{"formula": "Pd₄Rb₂S₁₇U₆", "sg": "P4/mnc, no. 128", "xc": "HSE", "calculated Eg^dir [eV]": 1.74}
{"formula": "Mg4MnN4", "sg": "P-1", "xc": "r²SCAN", "formation energy [eV atom⁻¹]": -0.77}
{"formula": "ScHf2Pd3", "sg": "P4/mmm", "xc": "r²SCAN", "bare plasma frequency ωpl [eV]": 5.40, "rms band velocity at the Fermi level [×10⁵ m/s]": 4.85, "ρ0 × λ [×10⁻¹⁶ Ω m²]": 8.77, "ħω_p,min [eV]": 4.09, "largest principal value of ωp [eV]": 5.95, "resistivity–mean free path product along the best axis [×10⁻¹⁶ Ω m²]": 7.43}
{"formula": "HfN₆Sc₃Ti₂", "sg": "C2/m, no. 12", "xc": "r²SCAN", "Ti quadrupolar coupling constant CQ (absolute value) [MHz]": 2.97, "position of the highest-frequency peak in the titanium NQR spectrum [MHz]": 0.633}
{"formula": "AlCeS₄Tl", "sg": "P2₁/m, no. 11", "xc": "r2SCAN+rVV10", "calculated VBM–CBM gap [eV]": 0.58}
{"formula": "ScMgPtZn", "sg": "F-43m", "xc": "r²SCAN", "mean Sc Bader volume [Å^3]": 10.7, "mean Mg Bader volume [Å^3]": 5.7, "mean Pt Bader volume [Å^3]": 31.3, "mean Zn Bader volume [Å^3]": 20.2}
{"formula": "As₄Au₃Ba₂Mg", "sg": "P4̄m2, no. 115", "xc": "r²SCAN", "nearest-neighbour bond length d(Au–As) [Å]": 2.66, "nearest-neighbour bond length d(Mg–As) [Å]": 2.76, "nearest-neighbour bond length d(Ba–As) [Å]": 3.49}
{"formula": "C₇H₇Ag₂BrO₈S", "sg": "P1̄, no. 2", "xc": "r2SCAN+rVV10", "Br quadrupolar coupling constant CQ (absolute value) [MHz]": 569, "position of the highest-frequency peak in the bromine NQR spectrum [MHz]": 285}
{"formula": "Ca2PtGe2Si", "sg": "Fmmm", "xc": "r²SCAN", "mean Ca Bader volume [Å^3]": 14.0, "mean Pt Bader volume [Å^3]": 30.3, "mean Ge Bader volume [Å^3]": 25.2, "mean Si Bader volume [Å^3]": 20.9}
{"formula": "Ag₂Cl₆CuPd", "sg": "P1, no. 1", "xc": "r2SCAN+rVV10", "m*h (13° off [11̄1]) [m0]": 3.1, "hole effective mass at 19° from the normal to the ac plane [m0]": 11, "m*h (22° off [101̄]) [m0]": 19}
{"formula": "BCo₂RhY", "sg": "P4/mmm, no. 123", "xc": "r²SCAN", "logarithmic volume derivative of the magnetic moment": 4.01, "inverse volume compressibility [GPa]": 133}
{"formula": "La₄O₄P₃", "sg": "Amm2, no. 38", "xc": "r²SCAN", "calculated VBM–CBM gap [eV]": 0.00}
{"formula": "AuTaTi₂", "sg": "P4/mmm, no. 123", "xc": "r²SCAN", "bare Drude plasma energy [eV]": 5.16, "lowest principal unscreened plasma frequency [eV]": 4.18, "lowest bulk plasmon energy [eV]": 13.94, "LSPR quality factor −ε′/ε″ (λ = 633 nm)": 0.19, "solar absorptance of an opaque sample [%]": 39, "fraction of daylight transmitted by a 10-nm-thick film [%]": 25}
{"formula": "CuHf₂P", "sg": "P2₁/m, no. 11", "xc": "r²SCAN", "perceptual lightness L*": 70, "redness (a*)": 1, "b* coordinate in CIELAB colour space": -1, "C* (CIELAB color)": 1}
{"formula": "C₆H₂N₆O₂", "sg": "P2₁/c, no. 14", "xc": "r2SCAN+rVV10", "calculated Eg^dir [eV]": 2.84}
{"formula": "AgCaSbTe₃", "sg": "P2₁/m, no. 11", "xc": "r2SCAN+rVV10", "energy above the convex hull [meV per atom]": 73, "cohesive energy [eV atom⁻¹]": 3.26, "mass per unit volume [g/cm3]": 6.05, "SOC-corrected formation energy [eV atom⁻¹]": -0.634}
{"formula": "MoN₄Sr₃", "sg": "Pbca, no. 61", "xc": "r²SCAN", "nearest-neighbour bond length d(Mo–N) [Å]": 1.85, "nearest-neighbour bond length d(Sr–N) [Å]": 2.52}
{"formula": "Ag₂Be₂F₇Na", "sg": "R32, no. 155", "xc": "HSE", "calculated Eg^dir [eV]": 4.41, "calculated band-gap energy (incl. SOC) [eV]": 4.16}
{"formula": "BiSn", "sg": "Fmmm, no. 69", "xc": "r2SCAN+rVV10", "shortest Sn–Sn distance [Å]": 3.01, "nearest-neighbour bond length d(Sn–Bi) [Å]": 3.12}
{"formula": "Ag₃S₄V", "sg": "C2/c, no. 15", "xc": "r²SCAN", "me*[100] [m0]": 0.66, "electron effective mass me* along the b direction [m0]": 0.82, "electron effective mass perpendicular to the ab plane [m0]": 10}
{"formula": "Bi₂Tl", "sg": "P6/mmm, no. 191", "xc": "r2SCAN+rVV10", "PDOS(EF) of thallium 6s orbitals per eV per atom of Tl": 0.041, "PDOS(EF) of thallium 6p orbitals per eV per atom of Tl": 0.32, "PDOS(EF) of bismuth 6s orbitals per eV per atom of Bi": 0.044, "PDOS(EF) of bismuth 6p orbitals per eV per atom of Bi": 0.44}
{"formula": "CuGa₂NiRh₄", "sg": "P4/mmm, no. 123", "xc": "r²SCAN", "logarithmic volume derivative of the magnetic moment": 1.00, "inverse volume compressibility [GPa]": 218}
{"formula": "C₂LaLiO₆", "sg": "C2/c, no. 15", "xc": "r²SCAN", "second-order elastic constant C46 [GPa]": 20.9}
{"formula": "CePu₂Rb₃S₆", "sg": "C2/m, no. 12", "xc": "r2SCAN+rVV10", "mean Rb Bader volume [Å^3]": 27.9, "mean Ce Bader volume [Å^3]": 20.7, "mean Pu Bader volume [Å^3]": 21.0, "mean S Bader volume [Å^3]": 33.2}